DFT results

Compound & Space group & Case & Method & Remark & Defect formation energy at mid-gap [eV] \\
\hline
MgCd2ZnSe4 & I-4 & antisite Zn on the Mg sublattice (Zn_Mg), Δμ at the growth limit of lowest defect ΔH_f & r2SCAN+rVV10 with HSE06 band edges & - & -0.01 \\
PtTeSe4 & C2/m & As on Se's site, site 4i at 0.38 0 0.09, in the growth that favours it most & r2SCAN+rVV10 with HSE06 band edges & - & 0.45 \\
KBePO4 (potassium beryllium phosphate) & Pna21 & N on the O site (N_O), at (0.25, 0.04, 0.23) on Wyckoff site 4a, growth optimized to form this defect & r2SCAN with HSE06 band edges & - & 1.92 \\
CuPdSbS3 & P212121 & vanadium on the Cu site, Δμ at the growth limit of lowest defect ΔH_f & r2SCAN with HSE06 band edges & further charges may be stable & 1.64 \\
alpha-magnesium bismuthide & - & Bi self-interstitial (Bi_i), Δμ at the growth limit of lowest defect ΔH_f & r2SCAN+rVV10 with HSE06 band edges & - & 1.61 \\
CaMgP2O7 (calcium magnesium pyrophosphate) & P-1 & O self-interstitial (O_i), Δμ at the growth limit of lowest defect ΔH_f & r2SCAN with HSE06 band edges & - & 1.75 \\
SrCa8As6 & R-3 & La on the Ca site (La_Ca), 6c site (0, 0, 0.33), most favorable growth conditions for this defect & r2SCAN+rVV10 with HSE06 band edges & further charges may be stable & 0.16 \\
NaLi3SiO4 & I41/a & Li vacancy (V_Li), Wyckoff site 16f, x = 0.0, y = 0.39, z = 0.32, optimal growth conditions for forming this defect & r2SCAN with HSE06 band edges & further charges may be stable & 0.29 \\
Gd2S3-type yttrium oxide & - & N on the O site (N_O), 4c site (0.13, 0.25, 0.78), most favorable growth conditions for this defect & r2SCAN with HSE06 band edges & - & 1.78 \\
ZrS2 (zirconium disulfide) & P63mc & Tb on the Zr site (Tb_Zr), Δμ at the growth limit of lowest defect ΔH_f & r2SCAN+rVV10 with HSE06 band edges & - & 1.18 \\
Sb2S3 (antimony trisulfide) & C2/m & P on the S site (P_S), 4i site at (0.15, 0, 0.17), under the growth conditions most favorable for the defect & r2SCAN+rVV10 with HSE06 band edges & - & 0.73 \\
CuAuGa2O4 & P-6m2 & antisite Ga on the Cu sublattice (Ga_Cu), Δμ at the growth limit of lowest defect ΔH_f & r2SCAN with HSE06 band edges & further charges may be stable & 3.29 \\